Calculated properties

Q: What does rVV10 give for tetragonal carbon diselenide [P42/mnm] (under an applied pressure of 2 GPa)?
A: The calculated direct gap Eg,dir is 1.594 eV.

Task: estimate the HISS result for triclinic C14H16N2Te6 [P-1] (under an applied pressure of 4 GPa).
Answer: calculated direct gap Eg,dir 1.215 eV and hole effective mass (harmonic mean over directions) 1.192 mₑ

Q: What does r2SCAN meta-GGA give for orthorhombic rubidium sodium phosphide RbNa2P [Pmmn] (in the CsNa2P lattice)?
A: The calculated direct gap Eg,dir is 0.489 eV.

Q: What does DD-r2SCANH give for trigonal cesium yttrium scandium selenide Cs2YScSe4 [P-3m1]?
A: The calculated direct gap Eg,dir is 3.581 eV.

Q: What does TASK give for rhombohedral calcium indium bromide CaInBr3 [R3m] (in the CaInCl3 lattice)?
A: The calculated direct gap Eg,dir is 5.318 eV.

Task: estimate the HSE06 hybrid DFT result for tetragonal cesium indium chloride Cs2InCl5 [P4/mmm].
Answer: calculated direct gap Eg,dir 4.433 eV

Q: What does HSE06+D3(BJ) give for Hf3SSe3Te2 [Cm] (+1.6% biaxial strain in the (100) plane)?
A: The calculated direct gap Eg,dir is 0.913 eV.

Task: estimate the HSE06 hybrid DFT result for rhombohedral magnesium gallium vanadium oxide Mg2GaVO6 [R3].
Answer: calculated direct gap Eg,dir 3.467 eV and hole effective mass (harmonic mean over directions) 1.225 mₑ